1. RbCsI₂Se₆ [Pm]: r2SCAN (remark: doubtful: the gap is so narrow that the bands may be inverted) electron band mass 0.33 mₑ
2. LaSi2NbO8 [I-4]: r2SCAN (remark: doubtful) electron band mass 4.43 mₑ
3. Mn₂GeSe₄ [I4̄2m]: TASK electron band mass 0.70 mₑ
4. Ga₂Al₄Sb₃As₃ [Pmm2]: TASK electron band mass 0.19 mₑ
5. Al₂NP [R3m]: HSE06+D3(BJ) electron band mass 0.23 mₑ
6. NaBeAs [P4/nmm]: r2SCAN (remark: doubtful) electron band mass 0.37 mₑ
7. LiMgN₃O₆ [R3m]: r2SCAN electron band mass 2.75 mₑ
8. TiSiO₄ (titanium orthosilicate) [Cmmm]: r2SCAN+rVV10 electron band mass 0.91 mₑ
9. Na₂CoSnO₄ [P2/m]: r2SCAN electron band mass 0.49 mₑ
10. KHgInBr₆ [P312]: PBEsol+D3(BJ) electron band mass 0.45 mₑ
11. Ge₄SSe₂Te [R3m]: optB88-vdW electron band mass 0.26 mₑ
12. NbOsAs [F4̄3m]: HSE06 electron band mass 0.29 mₑ
13. Ba₂CaV₂O₈ [R3̄m]: AK13 electron band mass 3.02 mₑ
14. Rb₂Ra₂O₃ [C2/m]: r2SCAN electron band mass 0.40 mₑ
15. NaInZrF6 [P312]: HSE06 (remark: doubtful) electron band mass 1.00 mₑ
16. LaBiGa₂O₆ [R3]: SG4 electron band mass 0.46 mₑ
17. BeAl2SiP4 [I-42m]: r2SCAN electron band mass 0.34 mₑ
18. In₂GaAlSe₄ [C2]: PBEsol electron band mass 0.31 mₑ
19. PtBr₂ClI [C2/m]: rVV10 electron band mass 0.58 mₑ
20. Pb₂Zn₂S₃Se [P3m1]: WC electron band mass 0.38 mₑ
21. Ba₄SbBiO [I4mm]: PBEsol electron band mass 0.16 mₑ
22. AlGa₂PAs₂ [I4̄m2]: BLYP electron band mass 0.08 mₑ
23. Hf₂ZrTiS₈ [Pm]: vdW-DF electron band mass 0.73 mₑ
24. Sc₅GaN₆ [Pmmm]: r2SCAN (remark: doubtful) electron band mass 0.28 mₑ
25. Ca₂SnSe₂S₂ [Pbam]: r2SCAN electron band mass 0.32 mₑ
26. Sr₂GeSiN₄ [I4̄]: r2SCAN (remark: doubtful) electron band mass 0.34 mₑ
27. Cs₃KAu₂P₂ [Pm]: r2SCAN electron band mass 0.43 mₑ
28. CsMg₂GaSe₄ [I4̄2m]: r2SCAN electron band mass 0.21 mₑ
29. Cs₂InCl₅ [I4mm]: HSE06 electron band mass 0.61 mₑ
30. Zn₂Ge₂P₃Sb [C2]: LDA (remark: doubtful) electron band mass 0.08 mₑ
31. InAsO₄ (indium arsenate) [I4₁/amd]: HSE06 electron band mass 0.26 mₑ
32. Mg2CdTeO6 [R3]: PBEsol+D3 electron band mass 0.33 mₑ